First-principles data

* Al6PAs5 in Cm, (010) face, 6.0 Å thick: HSE06 hybrid DFT calculated smallest direct gap 0.990 eV
* Nb4C2SiGe in P-6m2, P_C, substitution level 1/8: vdW-DF (remark: doubtful: it includes the strain energy of another functional's geometry) substitution energy 0.86 eV